{"formula": "adsorbate-free (111) surface of CoSi2 with Si/Co/Si as its top three atomic layers", "case": "surface Co atom (bonded to H and 7 Si; 0.6 Å below the adsorbate-free surface's top heavy atom) beside reacted SiH3(NiPr2) (split into C6H16NSi (on Co and Si) and H (on Co and Si)), adsorbed at an areal density of 0.91/nm²", "xc": "r2SCAN ΔSCF on r2SCAN+rVV10 geometries", "remark": "its lab check passed, but had no case like this; other products may be lower", "Co 2p3/2 binding energy shift relative to the substrate peak [eV]": -0.06, "initial-state contribution to the Co 2p3/2 core-level shift relative to the substrate peak [eV]": 0.07, "relaxation contribution to the Co 2p3/2 chemical shift with respect to the substrate peak [eV]": -0.13}
{"formula": "pristine Co(0001)", "case": "surface Co atom (bonded to 9 Co, and to C of the adsorbate; 0.1 Å above the adsorbate-free surface's top heavy atom) beside reacted MgCp2 (split into C5H5Mg (on Co) and C5H5 (on Co)), adsorbed at an areal density of 1.19/nm²", "xc": "RPBE ΔSCF on r2SCAN+rVV10 geometries", "remark": "its lab check passed, but had no case like this; other products may be lower; about the mean of a spin-split line", "Co 2p3/2 binding energy shift relative to the substrate peak [eV]": -0.11}